DFT results

| Crystal | System | Theory | Remark | Gibbs energy change under standard-state conditions at 25 °C [kJ/mol] |
|---|---|---|---|---|
| aqueous conversion of [Fe(C2H6O7P2)(H2O)4] (octahedral, quintet, ligand bound by 2 phosphoryl O, protonated at alcohol O and phosphoryl O ×2) to [Fe(C2H6O7P2)(H2O)5] (octahedral, quintet, ligand bound by 1 phosphoryl O, protonated at alcohol O and phosphoryl O ×2) | balanced by liquid water; ligand, in any protonation state: 1-hydroxyethane-1,1-diphosphonate | r2SCAN-D4/SMD//B3LYP-D4 with no outer waters | not checked against measurements | 16.8 |
| aqueous conversion of [Fe(C6H5O2)(H2O)4]²⁺ (octahedral, sextet, ligand bound by 1 phenolic O and 1 phenolic OH, protonated at coordinated phenolic O) to [Fe(C6H5O2)(H2O)5]²⁺ (octahedral, sextet, ligand bound by 1 phenolic O, protonated at phenolic O) | balanced by liquid water; ligand, in any protonation state: catecholate | PBE0-D3(BJ)/SMD//B3LYP-D4 with no outer waters | not checked against measurements; a ligand is largely a radical, so the oxidation state is only formal | 3.1 |
| aqueous conversion of [VOF2(H2O)3] (distorted octahedral, doublet) to [VOF2(H2O)2] (trigonal bipyramidal, doublet) | equation balanced using liquid H2O | PBE0-D3(BJ)/SMD//B3LYP-D4 with no outer waters | not checked against measurements | -13.7 |
| the aqueous conversion of [MoO2(PO4)(OH)(H2O)]²⁻ (distorted octahedral, singlet, ligand bound by 2 phosphoryl O) to [MoO3(HPO4)(H2O)]²⁻ (octahedral, singlet, ligand bound by 2 phosphoryl O, protonated at phosphoryl O) | balanced by liquid water; ligand, in any protonation state: phosphate | LC-ωPBE-D3(BJ)/SMD//B3LYP-D4 with no outer waters | not checked against measurements | 5.7 |
| aqueous conversion of [Ti(H2PO2)(OH)3(H2O)2] (distorted octahedral, singlet, ligand bound by 1 O) to [TiO(H2PO2)(OH)(H2O)2] (trigonal bipyramidal, singlet, ligand bound by 1 O) | balanced by liquid water; ligand, in any protonation state: hypophosphite | LC-ωPBE-D3(BJ)/SMD//B3LYP-D4 with no outer waters | not checked against measurements | 1.0 |
| the aqueous conversion of [MoOCl2(OH)(H2O)2] (distorted octahedral, doublet) to [MoOCl2(OH)(H2O)] (trigonal bipyramidal, doublet) | balanced by liquid water | PBE0-D3(BJ)/SMD//B3LYP-D4 with no outer waters | not checked against measurements | -2.6 |
| aqueous conversion of [Hg(C3H4N2)(H2O)5]²⁺ (distorted octahedral, singlet, ligand bound by 1 ring N, protonated at ring N) to [Hg(C3H4N2)(H2O)]²⁺ (linear, singlet, ligand bound by 1 ring N, protonated at ring N) | balanced by liquid water; ligand, in any protonation state: imidazole | ωB97M-V/SMD//B3LYP-D4 with no outer waters | not checked against measurements | 10.3 |
| the aqueous conversion of [Cu(HSO4)(H2O)3] (tetrahedral, singlet, ligand bound by 1 sulfuryl O, protonated at sulfuryl O) to [Cu(HSO4)(H2O)2] (T-shaped, singlet, ligand bound by 1 sulfuryl O, protonated at sulfuryl O) | balanced by liquid water; ligand, in any protonation state: sulfate | ωB97M-V/SMD//B3LYP-D4 with 12 explicit outer waters and a learned potential's vibrations | not checked against measurements; unsure by about 10 kJ/mol; a species often fell apart among outer waters | 11.0 |
| the aqueous conversion of [YF(H2O)7]²⁺ (dodecahedral, singlet) to [YF(H2O)8]²⁺ (capped square antiprismatic, singlet) | balanced by liquid water | ωB97M-V/SMD//B3LYP-D4 with no outer waters | not checked against measurements | 12.6 |
| aqueous conversion of [Ta(NH2O)(OH)4(H2O)] (distorted pentagonal bipyramidal, singlet, ligand bound by 1 O on N and 1 amine N) to [Ta(NH2OH)(OH)5] (octahedral, singlet, ligand bound by 1 amine N, protonated at O on N) | balanced by liquid water; ligand, in any protonation state: hydroxylamine | r2SCAN-D4/SMD//B3LYP-D4 with no outer waters | not checked against measurements | 18.6 |
| aqueous conversion of [In(C3H4N2)(H2O)5]³⁺ (octahedral, singlet, ligand bound by 1 ring N, protonated at ring N) to [In(C3H4N2)(H2O)7]³⁺ (dodecahedral, singlet, ligand bound by 1 ring N, protonated at ring N) | balanced by liquid water; ligand, in any protonation state: imidazole | PBE0-D3(BJ)/SMD//B3LYP-D4 with no outer waters | not checked against measurements | 45.5 |
| aqueous conversion of [InF(OH)(H2O)4]⁺ (octahedral, singlet) to [InF(OH)(H2O)5]⁺ (pentagonal bipyramidal, singlet) | equation balanced using liquid H2O | LC-ωPBE-D3(BJ)/SMD//B3LYP-D4 with no outer waters | not checked against measurements | 21.6 |
| aqueous conversion of [Fe(C2H3N3)(H2O)5]³⁺ (octahedral, sextet, ligand bound by 1 ring N, protonated at ring N) to [Fe(C2H4N3)(OH)(H2O)4]³⁺ (octahedral, sextet, ligand bound by 1 ring N, protonated at ring N ×2) | balanced by liquid water; ligand, in any protonation state: 1,2,4-triazole | ωB97M-V/SMD//B3LYP-D4 with 12 explicit outer waters and a learned potential's vibrations | not checked against measurements; unsure by about 10 kJ/mol | 24.0 |
| the aqueous conversion of [WO3(H3SiO4)]⁻ (tetrahedral, singlet, ligand bound by 1 O, protonated at O ×3) to [WO2(H3SiO4)(OH)2]⁻ (square pyramidal, singlet, ligand bound by 1 O, protonated at O ×3) | balanced by liquid water; ligand, in any protonation state: silicate | LC-ωPBE-D3(BJ)/SMD//B3LYP-D4 with no outer waters | not checked against measurements | 11.1 |
| aqueous conversion of [Sb(OH)(H2O)4]²⁺ (distorted square pyramidal, singlet) to [Sb(OH)(H2O)5]²⁺ (pentagonal pyramidal, singlet) | equation balanced using liquid H2O | ωB97M-V/SMD//B3LYP-D4 with no outer waters | not checked against measurements | -1.9 |
| aqueous conversion of [Zn(C6H5O7)(OH)(H2O)]²⁻ (distorted trigonal bipyramidal, singlet, ligand bound by 1 alcohol OH and 2 carboxyl O, protonated at coordinated alcohol O) to [Zn(C6H5O7)(OH)]²⁻ (tetrahedral, singlet, ligand bound by 1 alcohol OH and 2 carboxyl O, protonated at coordinated alcohol O) | balanced by liquid water; ligand, in any protonation state: citrate | ωB97M-V/SMD//B3LYP-D4 with no outer waters | not checked against measurements | -0.8 |
| aqueous conversion of [Ga(C3H6NO2)(H2O)4]²⁺ (octahedral, singlet, ligand bound by 1 amine N and 1 carboxyl O) to [Ga(C3H7NO2)(OH)(H2O)3]²⁺ (octahedral, singlet, ligand bound by 2 carboxyl O, protonated at amine N) | balanced by liquid water; ligand, in any protonation state: L-alaninate | PBE0-D3(BJ)/SMD//B3LYP-D4 with no outer waters | not checked against measurements | 18.7 |
| aqueous conversion of [HfF4(H2O)2] (octahedral, singlet) to [HfF4(H2O)4] (dodecahedral, singlet) | equation balanced using liquid H2O | ωB97M-V/SMD//B3LYP-D4 with no outer waters | not checked against measurements | 26.5 |
| aqueous conversion of [Ba(HO2)(OH)(H2O)6] (distorted dodecahedral, singlet, ligand bound by 1 O, protonated at O) to [Ba(HO2)(OH)(H2O)5] (capped trigonal prismatic, singlet, ligand bound by 1 O, protonated at O) | balanced by liquid water; ligand, in any protonation state: peroxide | r2SCAN-D4/SMD//B3LYP-D4 with no outer waters | not checked against measurements | 8.5 |
| aqueous conversion of [Mn(C2H3O2)(H2O)4]⁺ (distorted octahedral, sextet, ligand bound by 2 carboxyl O) to [Mn(C2H3O2)(H2O)5]⁺ (octahedral, sextet, ligand bound by 1 carboxyl O) | balanced by liquid water; ligand, in any protonation state: acetate | PBE0-D3(BJ)/SMD//B3LYP-D4 with no outer waters | not checked against measurements | 2.6 |
| aqueous conversion of [NbO(OH)(H2O)4]²⁺ (distorted octahedral, singlet) to [NbO(OH)(H2O)5]²⁺ (pentagonal bipyramidal, singlet) | equation balanced using liquid H2O | PBE0-D3(BJ)/SMD//B3LYP-D4 with no outer waters | not checked against measurements | 17.3 |
| the aqueous conversion of [Zn(C6H5O7)(H2O)3]⁻ (octahedral, singlet, ligand bound by 1 alcohol OH and 2 carboxyl O, protonated at coordinated alcohol O) to [Zn(C6H5O7)(H2O)4]⁻ (octahedral, singlet, ligand bound by 1 alcohol OH and 1 carboxyl O, protonated at coordinated alcohol O) | balanced by liquid water; ligand, in any protonation state: citrate | ωB97M-V/SMD//B3LYP-D4 with no outer waters | not checked against measurements | 21.7 |
| aqueous conversion of [VO(OH)2(H2O)2] (trigonal bipyramidal, doublet) to [V(OH)4] (tetrahedral, doublet) | equation balanced using liquid H2O | ωB97M-V/SMD//B3LYP-D4 with no outer waters | not checked against measurements | 20.9 |
| aqueous conversion of [Sn(NH3)2(H2O)2]²⁺ (distorted seesaw, singlet) to [Sn(NH3)2(H2O)]²⁺ (trigonal pyramidal, singlet) | equation balanced using liquid H2O | ωB97M-V/SMD//B3LYP-D4 with no outer waters | not checked against measurements | 8.5 |